With optB88-vdW//rev-vdW-DF2, we obtain for the reaction Ni(Me-amd)2(g) + 3 SiH2Cl2(g) → NiSi(s) + 2 CH3NC(CH3)NCH2(g) + 2 SiHCl3(g) + 3 H2(g) (Me-amd: N,N'-dimethylacetamidinate) (remark: this method missed its lab check, putting depositions too far uphill) an electronic energy change of the reaction, ΔE of 0.75 eV, a free energy of reaction, ΔGr, at 200 °C and a partial pressure of 1 bar for each gas of -1.37 eV, a free energy of reaction, ΔGr, at 300 °C and a partial pressure of 1 bar for each gas of -1.73 eV and a free energy of reaction, ΔGr, at 400 °C and a partial pressure of 1 bar for each gas of -2.10 eV.
Calculations on gaseous SiH2(OMe) (name: dihydrido(methoxo)silicon) with CCSD(T)//ωB97X-D3(BJ) (remark: not checked against measurements) yield an ionization energy without geometry relaxation of 8.03 eV, a first adiabatic ionization energy of 6.98 eV, an EA (vertical) of 0.58 eV, an EA_ad of 1.31 eV and a vertical detachment energy (VDE) of the anion of 2.00 eV.
With DFT (r2SCAN), we obtain for interstitial Na in zinc-blende SiGe in F-43m (an ordered alloy, in the lowest form on its migration path) (remark: not checked against measurements) a defect relaxation volume in charge state +1 at EF = E_VBM of 16.5 Å³ and an Ω_rel for q = +1 with EF at the conduction-band minimum of 13.6 Å³.
With rev-vdW-DF2//r²SCAN+rVV10, we obtain for the reaction HexSH → C6H13S* + H* (by C-H scission; HexSH = hexanethiol) on clean Ru(0001) surface (1.01 nm² cell) (remark: r2SCAN+rVV10 missed its lab check on barriers; a lower path may exist) a transition-state energy relative to the adsorbed state of 0.64 eV and a transition-state energy relative to the separated reactants of -1.33 eV.
With r²SCAN-D4//ωB97X-D3(BJ), we obtain for the reaction CrOF2(g) + e⁻ → CrOF⁻(g) + F(g) (remark: not checked against measurements) a 0 K thermochemical limit for the reaction of 3.66 eV.
With r²SCAN+rVV10, we obtain for Gd in place of Hf paired with a vacancy of O at the 180° domain wall on (010) in polar orthorhombic (Pca21) HfO2 (with the tetragonal pattern kept and the polar layers in register, charge +1, defect at (0, 0, 0) and (0.25, -0.25, 0.25) of the non-polar parent's cell, 3-fold O site, one defect per 53 Å² of wall) (remark: not checked against measurements; uncorrected for its images' field, which can attract the wall; the defect changes its form as the wall passes) a magnitude of the defect energy difference between the two domains of 0.093 eV.
With rev-vdW-DF2 on r²SCAN+rVV10 geometries, we obtain for one CH4 molecule in PSG with a cation fraction P/(P + Si) of 1/9 (model Si32P4O74) (at one cell's bottleneck, centred 2.82 Å from the nearest atom of the undisturbed glass, closest contact H to O 2.44 Å) (remark: not checked against measurements; the glass is a bond-switching model; bonds of the glass change; the gas only turns or shifts at the saddle; counted from a lower form of the glass; one of the path's saddles is unconfirmed, so the barrier may be too low) a permeation energy barrier ΔE_perm (top of the easiest pathway through the glass, with the free gas as zero) of 1.22 eV and a diffusion barrier (highest point on the lowest-barrier path through the glass, relative to the lowest-energy site) of 1.48 eV.
With r²SCAN-D4/SMD//B3LYP-D4 with no outer waters, we obtain for the aqueous half-reaction [Co(OH)(H2O)5]²⁺ + H⁺ + e⁻ ⇌ [Co(H2O)6]²⁺ (remark: the same calculation in ωB97M-V/SMD missed its lab check; the method's mean absolute error on like measurements is 0.26 V) a standard electrode potential relative to the standard hydrogen electrode (SHE) of 1.67 V.
Calculations on SiMe3Cl adsorbed on β-Si3N4(0001) with 6.0 F and 6.0 NH per nm² (coverage 0.67 per nm², intact) with HSE06-D3//r²SCAN+rVV10 (remark: not checked against measurements) yield an adsorption energy, negative when adsorption is favourable of -0.51 eV.
Calculations on an O atom (bonded to C and Al, and to 2 Mo of the surface) of intact adsorbed AlMe2(OiPr) on clean Mo(110) surface (coverage 0.89 per nm²) with r²SCAN ΔSCF on r²SCAN+rVV10 geometries (remark: not checked against measurements; at best metastable, as a reacted form is lower) yield a core-level O 1s binding-energy shift (relative to O bonded to C and Al in gaseous AlMe2(OiPr), after adding the adsorbate-free surface's work function) of -0.07 eV, an initial-state part of the O 1s shift (relative to O bonded to C and Al in gaseous AlMe2(OiPr), after adding the adsorbate-free surface's work function) of 2.80 eV and a final-state (screening) part of the O 1s shift (relative to O bonded to C and Al in gaseous AlMe2(OiPr), after adding the adsorbate-free surface's work function) of -2.87 eV.
With DFT (r2SCAN), we obtain for Cl substituting for Al at the metastable form of the coincidence interface of Al-terminated θ-CuAl2(001) with Ta-terminated WC-type TaN(0001) (one solute atom per 1.08 nm², matched at 3:15 surface cells, rotated by 15°, TaN strained by 0.1% and -3.7%) (remark: not checked against measurements; an idealized interface, with no sites tried inside the TaN; the clean interface may be only metastable; the fracture surfaces are metastable; the host has moments that may be an artifact; the conductor would break within itself first) a FS segregation energy on the TaN side of the fracture with respect to substitutional solute in bulk CuAl2 (negative favors segregation) of -5.06 eV.
With LAK ΔSCF on r²SCAN geometries, we obtain for an In atom (with a share of the trapped electrons; neighbours O at 2.06, 2.11, 2.22 and 2.36 Å; nearest metal In at 2.72 Å; 3.79 Å from the defect) at interstitial H (charge -1; as a hydroxyl; nearest metals Zn at 2.4 Å, Ga at 2.5 Å, Zn at 3.0 Å, In at 3.2 Å and Ga at 3.3 Å) in amorphous indium gallium zinc oxide with an atomic ratio of In:Ga:Zn = 4:2:3 (remark: not checked against measurements; a learned potential made the glass; it may ionize in a larger cell; metals trap two of the electrons, and in HSE06 such forms are almost never as stable as charge +1; includes a lasting rearrangement of the glass; without the cell's charged background, about 0.2 eV higher per unit of positive charge) a ΔEB(In 3d) with respect to the pristine-film In average of -0.55 eV.
With r²SCAN on HSE06 geometries, we obtain for Au on Zn's site in wurtzite ZnO in P63mc (charge +2, spin 1/2, about Cs symmetry) a total net spin on gold atoms of 0.18 electrons, a total net spin on oxygen atoms of 0.74 electrons and a total net spin on zinc atoms of 0.09 electrons.
Calculations on an ordered alloy with Sn substituting for 1 of 32 Si atoms in Si in Fd-3m, no. 227 (neutral Si31Sn cell of symmetry I-43m, in shear on (111) along [11-2], other stresses relaxed) with RPBE (remark: not checked against measurements; earlier instabilities weren't tested) yield a theoretical shear strength at the first true-stress peak of 7.28 GPa, a γ_eng at τ_peak of 28 % and a relative change in ideal shear strength τ_max vs. the pure host of -6.7 %.
With rev-vdW-DF2//r²SCAN+rVV10, we obtain for clean anatase TiO2(101) with adsorbed GaCl3 (coverage 0.86 per nm², intact) (remark: not checked against measurements; counts from the monomer, though the vapour can be largely dimers) an adsorption energy, negative when adsorption is favourable of -1.84 eV.
Calculations on the C recoil in SiC in F-43m, no. 216 (bonded to 4 Si, 184-atom cell at 0 K, kicked along [0.17 -1 0.01], 48° from pointing at a bonded neighbour, on a line that passes 0.7 Å from the C atom 4.3 Å ahead, one trajectory after a recoil of 20.6 eV) with PBEsol on r²SCAN geometries (remark: not checked against measurements) yield a stored energy of the relaxed damage of 10.44 eV.